DFT results

- cyclo[C(C(CH2)(CH3))CHCHC(CH3)CHCH]* + O* → cyclo[C(C(CH)(CH3))CHCHC(CH3)CHCH]* + OH* on Ru(10-11): rev-vdW-DF2 (remark: not checked against measurements) ΔE of reaction with adsorbates at infinite separation 0.38 eV
- surface reaction CH3NC(CH3)NCH2* + O* ⟶ CH3NC(CH3)NCH* + OH* on the Co(0001) slab: rev-vdW-DF2 (remark: not checked against measurements) ΔE of reaction with adsorbates at infinite separation 0.07 eV
- amorphous SiO2 with 4.1 OH per nm², reaction pyrrole → NC4H4* + H* (by N-H scission, opening one of the surface's Si-O bonds), 1.45 nm² cell: rev-vdW-DF2//r²SCAN+rVV10 (remark: not checked against measurements; one patch of a glass that a learned potential made; the slab has a lower form) final-state energy with products adsorbed, relative to reactants at infinite separation 0.09 eV
- bare Mo(110) surface, reaction C5H9O* → C4H9* + CO* at a full inhibitor layer of pivalic acid (bound by tBuCOOH → C5H9O* + O* + ½ H2; 2.6 per nm²), 1.54 nm² cell: rev-vdW-DF2//r²SCAN+rVV10 (remark: r2SCAN+rVV10 missed its lab check on layers' densities and losses; the products may lie far above their lowest places) ΔE_rxn (adsorbed products) 1.69 eV
- reaction TiCpCl3* → Ti(cyclo[CCHCHCHCH])Cl3* + H* on Al-terminated Al3Ti(110): r²SCAN+rVV10//rev-vdW-DF2 (remark: this method puts whole depositions too far uphill; may include the slab's own magnetism) ΔE of reaction with adsorbates at infinite separation -0.30 eV
- bare Cu(111) surface, reaction Ru(chd)(CO)3 → RuC8H7O2* + H* + CO* (in which further bonds part too; Ru(chd)(CO)3 = tricarbonyl(1,3-cyclohexadiene)ruthenium), 0.88 nm² cell: r²SCAN+rVV10 (remark: not checked against measurements; other bonds change too) final-state energy with products adsorbed, relative to reactants at infinite separation -1.48 eV
- CFCOH(ads) → CFCO(ads) + H(ads) on the Rh(211) surface: optB88-vdW//rev-vdW-DF2 (remark: not checked against measurements) ΔE of reaction with adsorbates at infinite separation -0.28 eV
- the reaction CH3CC* → CH3C* + C* on Si-terminated Mo3Si(110): rev-vdW-DF2 (remark: not checked against measurements) ΔE of reaction with adsorbates at infinite separation 0.89 eV